We ran ωB97M-V//r2SCAN+rVV10 on the reaction Ti(SCH3)* + CH3SH(g) → Ti(SCH3)2* + H* (on O) at a top Ti atom (originally bonded to 5 O) on bare rutile TiO2(110) (1.15 nm² cell) (remark: not checked against measurements; a state may be metastable; sensitive to the slab's thickness) and found that its reaction energy of the ligand's uptake is -0.28 eV.
When the reaction Sr(CO)* + CO(g) → Sr(CO)2* at a top Sr atom (originally bonded to 7 F) on SrF2(111) (1.29 nm² cell) is calculated with RPBE//r2SCAN+rVV10 (remark: not checked against measurements; a state may be metastable), the reaction energy of the ligand's uptake is 1.62 eV.